When the recoil ejection of SiF from the surface of Cl-terminated Si(111) (initially one Cl per surface Si) with 7.8 Cl atoms per nm² replaced by F (COM kick to SiF along the outward normal, E_recoil = 7.584 eV, 3 Si-Si bonds to slab, group's Si at depth 1.61 Å from topmost atom, A_cell = 1.15 nm², T = 0 K, one run) is calculated with r²SCAN molecular dynamics, the magnetic moment summed over the atomic spheres of the SiF at 9.47 fs is 0.00 Bohr magnetons, the magnetic moment summed over the atomic spheres of the SiF at 20.12 fs is 0.00 Bohr magnetons, the magnetic moment summed over the atomic spheres of the SiF at 33.9 fs is 0.20 Bohr magnetons, the magnetic moment summed over the atomic spheres of the SiF at 50.61 fs is 0.08 Bohr magnetons, the magnetic moment summed over the atomic spheres of the SiF at 69.39 fs is 0.10 Bohr magnetons and the magnetic moment summed over the atomic spheres of the SiF at 92.28 fs is 0.17 Bohr magnetons.